Compound	Symmetry	Case	experiment	Theory	Remark	Result
ZrO2	Pca21	(100) surface, 10.5 Å film	ZrO2 (monoclinic, P21/c): mean surface energy 1.9 J/m² (surface enthalpy, derived from experimental data)	rSCAN	doubtful: it includes the strain energy of another functional's geometry	surface formation energy 1.46 J m-2
HfSnO4	Cmmm	(100) surface, 13.5 Å film	-	r2SCAN meta-GGA	-	average nearest-neighbor distance 2.020 Å; geometric slab thickness excluding atomic radii 12.91 Å; shortest interatomic distance d_min 1.953 Å
hexagonal ordered Hf0.5Zr0.5N	P-6m2	-	-	optB88-vdW	-	DOS within ~0.4 eV of E_F 0.258 states/eV per atom
rhombohedral ordered CdS0.2Se0.8	R3m	-	-	DFT (PBE)	-	a 4.346 Å; lattice parameter c 53.27 Å; theoretical density 5.202 g/cc; average nearest-neighbor distance 2.648 Å; shortest interatomic distance d_min 2.572 Å
orthorhombic In2AlP3	Imm2	(010) face, 18.2 Å thick layer	-	DFT (PBEsol)	-	average nearest-neighbor distance 2.422 Å; geometric slab thickness excluding atomic radii 16.46 Å; shortest interatomic distance d_min 2.357 Å
Ba4Se3S	Pm-3m	-	-	DFT (PBE)	-	formation energy from the elements -2.08 eV atom⁻¹
NaYbS2	R-3m	(11-20) surface, 3.9 Å film	-	r2SCAN meta-GGA	-	surface formation energy 0.76 J m-2
3R-MoS2	R3m	sheet, 3 layers	MoS2 (P63/mmc): electron affinity 4 eV	r2SCAN+rVV10	doubtful	conduction band minimum below the vacuum level 4.27 eV
PtPb	-	(10-10) thin film, about 11 Å thick, with tin in place of the outermost lead	-	DFT (PBEsol)	doubtful: the k-mesh, or the interpolation on it, may be too coarse	DOS within ~0.2 eV of E_F 0.559 states/eV per atom
Ni2Zn2SbAs	P4mm	neutral Sb vacancy, 24-atom cell, from the pure elements	-	MACE-MPA-0 (machine-learned potential)	-	E_f 1.41 eV
trigonal ordered Mg0.75Zn0.25O	P3m1	-	-	revPBE	doubtful: it includes the strain energy of another functional's geometry	formation energy from the elements -2.19 eV atom⁻¹
wurtzite AlP	P6_3mc	(11-20) face, 3.9 Å thick layer	-	DFT (PBEsol)	-	surface formation energy 0.79 J m-2
HfZrS4	P2/m	sheet, 3 layers	-	PBE0+D3(BJ)	-	conduction band minimum below the vacuum level 4.85 eV
Na3As-type Rb3Sb	-	(0001) face, 11.1 Å thick layer	-	DFT (PBEsol)	-	average nearest-neighbor distance 3.679 Å; geometric slab thickness excluding atomic radii 9.256 Å; shortest interatomic distance d_min 3.629 Å
K2AgAuO4	P-1	-	-	DFT (PBE)	doubtful: the cell and its end members may not have kept one structure	formation energy referenced to the P21/c phases of KAgO2 and KAuO2 -2.885 meV/atom
Ga4AlPAs4	Cm	neutral Ga vacancy (site 4 of 4), 30-atom cell, from the pure elements	-	PET-OMat-S (machine-learned potential)	-	E_f 3.59 eV
pyrite-type PdSb2	-	(001) face, 12.9 Å thick layer	-	vdW-DF-C09	-	work function Φ 4.50 eV
monoclinic ordered NiGe0.5Si0.5	P2_1	-	-	MACE-MPA-0 (machine-learned potential)	-	B_0 156 GPa
Mg2GaAl3O8	Cm	neutral O vacancy (site 2 of 8), 28-atom cell	-	DFT (PBEsol)	-	calculated largest E_g near the Fermi energy 2.645 eV; calculated highest occupied to lowest unoccupied eigenvalue gap 2.645 eV
Al2O3	R-3	neutral Al vacancy (site 3 of 3), 40-atom cell, O-rich	-	MACE-MPA-0 (machine-learned potential)	-	E_f 3.28 eV
tetragonal Cu2ZnSnS4	I-4	-	a = 5.427, c = 10.854 Å (kesterite)	DFT (PBE)	-	a 5.473 Å; lattice parameter c 10.93 Å
zinc-blende Si0.5Ge0.5	-	-	-	PET-OMAD-S (machine-learned potential)	-	mean atomic volume 21.2 A^3/atom
tetragonal VNbO4	P-42_1m	(100) face, 9.4 Å thick layer	-	DFT (PBE)	-	DOS within ~0.2 eV of E_F 0.405 states/eV per atom; spin polarization near E_F 99.84 %; maximum local spin moment 1.862 Bohr magnetons
triclinic RhSb2Se8	P-1	-	-	PET-OMAD-S (machine-learned potential)	-	formation energy from the elements -0.15 eV atom⁻¹